1. monoclinic HfO2 [P21/c], Mg on Hf's site next to Y on Hf's site: HSE (remark: the host may rearrange around Mg_Hf–Y_Hf(+2); the host may rearrange around Mg_Hf(+1); the host may rearrange around Y_Hf(+1)) E_bind for (Mg_Hf-Y_Hf)²⁺ formed from Mg_Hf⁺ + Y_Hf⁺ (isolated defects minus complex) 0.78 eV
2. alpha-quartz silica [P3₂21, trigonal], S-for-O substitution next to a Mg-for-Si substitution: r²SCAN (remark: the host may rearrange around Mg_Si(+1); a lower state of Mg_Si(+1) may be missing) E_bind for (Mg_Si-S_O)²⁺ formed from Mg_Si⁺ + S_O⁺ (isolated defects minus complex) 6.07 eV
3. HZO [Pc, monoclinic], interstitial O next to interstitial O, ordered alloy structure: r²SCAN (remark: O_i–O_i(-4) may not be converged) E_bind for (Oᵢ-Oᵢ)⁴⁻ formed from Oᵢ²⁻ + Oᵢ²⁻ (isolated defects minus complex) 0.63 eV
4. monoclinic ZrO2 [P21/c], F on O's site next to Ti on Zr's site: HSE (remark: the host may rearrange around Ti_Zr(+2)) E_bind for Fermi level at the host's own trapped hole's level (isolated defects minus complex) -0.16 eV
5. monoclinic gallium oxide, Zn-for-Ga substitution next to a Hf-for-Ga substitution: r²SCAN E_bind for (Hf_Ga-Zn_Ga)⁺ formed from Hf_Ga⁺ + Zn_Ga⁰ (isolated defects minus complex) 0.14 eV, E_bind for (Hf_Ga-Zn_Ga)⁰ formed from Hf_Ga⁺ + Zn_Ga⁻ (isolated defects minus complex) 0.56 eV
6. α-Al2O3 [R-3c], vacancy of O next to interstitial H: HSE (remark: the atom fills the vacancy) E_bind for EF at midgap (isolated defects minus complex) 3.43 eV